Computed values

At the MS2 level, Al2LaGe2 [P-3m1, #164] (remark: doubtful: it includes the strain energy of another functional's geometry) shows an E_f of -0.51 eV/atom. According to DFT (r2SCAN), ordered Hf0.5Ti0.5Si [P21/m, #11] (remark: doubtful: it includes the strain energy of another functional's geometry) has an E_f of -0.81 eV/atom. At the MACE-MPA-0 (machine-learned potential) level, SnCuO2 [P4mm, #99] (remark: doubtful: it includes the strain energy of another functional's geometry) shows an E_f of -0.95 eV/atom. According to DFT (r2SCAN), Pt3SnS2Se6 [P3m1, #156] (remark: doubtful: it includes the strain energy of another functional's geometry) has an E_f of -0.44 eV/atom. According to DFT (PBEsol), TlAuSe2 [I-4m2, #119] has an E_f of 0.02 eV/atom. At the PBE+D3(BJ) level, BiSbSe2Te [R3m, #160] shows an E_f of -0.25 eV/atom. According to DFT (PBE), Ti4PdPtNi2Si4 [Pm] has an E_f of -0.89 eV/atom. At the rSCAN level, RuNbO4 [P21/c, #14] (remark: doubtful: it includes the strain energy of another functional's geometry) shows an E_f of -1.89 eV/atom. At the DFT (PBEsol) level, LiSbSe2 [Cm, #8] (remark: doubtful: it includes the strain energy of another functional's geometry) shows an E_f of -0.62 eV/atom. At the PW91 level, NbTaC [Cm, #8] (remark: doubtful: it includes the strain energy of another functional's geometry) shows an E_f of -0.60 eV/atom. According to RPBE, YScAl2O6 [R32] has an E_f of -3.02 eV/atom. At the PET-MAD-S 1.6 (machine-learned potential) level, Al3GaPSb2As [Pm, #6] shows an E_f of -0.39 eV/atom. According to PET-OMAD-S (machine-learned potential), SnSi2Ge3 [P3m1, #156] has an E_f of 0.07 eV/atom. At the DFT (PBEsol) level, Pd3NiMn2Ge3 [Amm2, #38] shows an E_f of -0.30 eV/atom. According to DFT (LDA), TiSnSe4 [P21/m] (remark: doubtful: it includes the strain energy of another functional's geometry) has an E_f of -0.69 eV/atom. At the PET-OMat-S (machine-learned potential) level, NbSiC2 [P3m1, #156] shows an E_f of 0.03 eV/atom. At the DFT (PBE) level, GaAlSc4YN7 [Cm, #8] (remark: doubtful: it includes the strain energy of another functional's geometry) shows an E_f of -1.41 eV/atom. According to DFT (PBE), layered hexagonal AlN [P63/mmc, #194] has an E_f of -1.27 eV/atom. Experiment gives AlN (hexagonal, P63mc) a formation enthalpy of -318 kJ/mol (298 K). At the rev-vdW-DF2 level, SnGeSb4Te8 [C2/m, #12] shows an E_f of -0.15 eV/atom. According to PET-OMAD-S (machine-learned potential), ordered ScAl1.5Ga0.5 [R-3m, #166] has an E_f of -0.52 eV/atom. According to PET-MAD-S 1.6 (machine-learned potential), ordered In0.5Ga0.5S [R3m, #160] (remark: doubtful: it includes the strain energy of another functional's geometry) has an E_f of -0.72 eV/atom. At the SevenNet-l3i5 (machine-learned potential) level, ordered Hf0.6Zr0.4C [R-3m, #166] shows an E_f of -0.94 eV/atom. According to PBE+D3, orthorhombic MgSiN2 [Pna21, #33] (remark: doubtful: it includes the strain energy of another functional's geometry) has an E_f of -1.28 eV/atom. At the DFT (PBEsol) level, cubic perovskite TiBaO3 shows an E_f of -3.26 eV/atom. In the lab, TiBaO3 (P4mm) shows a formation enthalpy of -1653 kJ/mol (298 K). According to rSCAN, Mn2SeSO8 [Amm2] (remark: doubtful: it includes the strain energy of another functional's geometry) has an E_f of -1.42 eV/atom. According to DFT (PBEsol), Au3K2 [Immm, #71] has an E_f of -0.26 eV/atom. At the PET-OMat-S+D3(BJ) (machine-learned potential) level, Td-WSe2 [Pmn21, #31] shows an E_f of -0.45 eV/atom. When WSe2 (P63/mmc) is measured, the formation enthalpy is -190.2 kJ/mol (298.15 K, third-law evaluation of vapour pressures at 1173-1423 K, uncertainty 10 kJ/mol, Knudsen effusion). At the DFT (PBE) level, TiTa4VC4 [C2/m] (remark: doubtful: it includes the strain energy of another functional's geometry) shows an E_f of -0.69 eV/atom. According to PET-MAD-S 1.6 (machine-learned potential), TiVSi4 [C2/m, #12] has an E_f of -0.43 eV/atom. According to DFT (PBEsol), Zn5CdS4Se2 [Cm, #8] has an E_f of -0.73 eV/atom. According to MACE-MPA-0 (machine-learned potential), Li2TaNbO6 [R-3] has an E_f of -2.74 eV/atom. According to DFT (PBEsol), α-Ta2C [P-3m1, #164] has an E_f of -0.66 eV/atom. When Ta2C (P-3m1) is measured, the formation enthalpy is -51 kcal/mol (298 K).